DFT results

Al$_2$AsB$_6$P$_2$Sb$_5$ (Cm) by GGA-PBEsol (remark: doubtful: the cell and its end members may not have kept one structure) => enthalpy of mixing ΔH$_{mix}$ from the Pm end members AlB$_3$PAs$_3$ and AlB$_3$PSb$_3$ -11.97 meV/atom